Computed values

Crystal & Space group & System & Method & Remark & Result & lab value \\
\hline
InGaPAs & P3m1 & +3.6% shear strain between [1-100] and [11-20] & DFT-r2SCAN & - & calculated VBM–CBM gap 0.0 eV & - \\
Sr2BiTaO6 & Pmm2 & - & rVV10 & - & calculated density 6.418 g/cc; average nearest-neighbor distance 2.116 Å; lattice constant a 4.001 Å; lattice constant b 7.769 Å; lattice parameter c 5.503 Å; mean distance d$_{avg}$ of the 6 nearest atoms from the Sr site 2.711 Å & - \\
Cd2Zn2S3Se & P3m1 & +2.4% uniaxial strain along [1-100] & DFT-PBEsol & - & direction-averaged hole mass m$_h$ (harmonic mean) 0.336 m_0; strain energy E$_s$ 2.259 meV atom⁻¹; uniaxial stress σ (positive in tension) 1.448 GPa & - \\
Bi3 Ge1 S7 Sb1 & P3m1 & -1% biaxial strain in the (0001) plane & DFT (LDA) & - & strain energy E$_s$ 1.601 meV atom⁻¹; mean in-plane stress σ$_∥$ (positive = tensile) -1.121 GPa & - \\
Cl1 Mg2 Sb1 & R3m & - & MACE-MPA-0 (machine-learned potential) & without LO-TO splitting & highest phonon wavenumber at q = 0 (without LO–TO splitting) 255 cm⁻¹ & - \\
ordered Si$_{0.5}$Ge$_{0.5}$ZrO$_4$ & Pmm2 & at 0.5 GPa & PBE+D3(BJ) & - & longest Zr–X distance (X = first-shell neighbor) 2.016 Å; relative volume variation -0.650 % & - \\
Li3 Zn1 & Fm$\bar{3}$m & - & DFT-PBEsol & - & lattice constant a 6.331 Å; calculated density 2.256 g/cc; average nearest-neighbor distance 2.741 Å & - \\
MoNb & P4/mmm & - & DFT (LDA) & - & direction-averaged Drude plasma frequency 8.573 eV; intraband plasma energy for polarisation parallel to the basal plane 8.421 eV; free-carrier plasma energy in the c direction 8.869 eV; direction-averaged ρλ 5.841 10⁻¹⁶ Ω m²; bulk resistivity × MFP, basal plane 6.026 10⁻¹⁶ Ω m²; ρλ figure of merit for c-axis transport 5.503 10⁻¹⁶ Ω m² & - \\
O3 Sn1 Sr1 & Imma & -4.5% biaxial strain in the (001) plane & PET-OMat-S (machine-learned potential) & - & lowest Γ-point phonon frequency excluding acoustic modes (imaginary reported as negative) 87.91 cm⁻¹ & - \\
Ni2 O5 Sr3 & Immm & - & TPSS & - & N(E) within ~0.2 eV of E$_F$ 0.347 states/eV per atom; spin polarization near E$_F$ -49.51 %; largest local magnetic moment (spin contribution) 0.375 μB & - \\
rock-salt MgSe & Fm$\bar{3}$m & - & DFT-PBE & - & calculated VBM–CBM gap 1.8 eV & MgSe (zinc blende, F-43m): band gap 4.05 eV (300 K) \\
γ-Sn$_3$N$_4$ & - & at 6 GPa & DFT-PBEsol & - & volume per atom 13 Å3/atom & - \\
Cu1 K1 Mo1 N2 & P$\bar{4}$m2 & - & vdW-DF2 & - & N(E) within ~0.2 eV of E$_F$ 0.658 states/eV per atom & - \\
Cr1 Hf2 N6 Ti3 & P$\bar{6}$ & - & DFT-PBE & - & N(E) within ~0.4 eV of E$_F$ 0.503 states/eV per atom & - \\
Al1 N1 & - & -0.8% biaxial strain in the (10-10) plane & DFT-PBE & - & effective mass of electrons 0.30 m_0 & - \\
NbSiC2 & P63mc & - & DFT-PBEsol & - & volume per atom 12 Å3/atom & - \\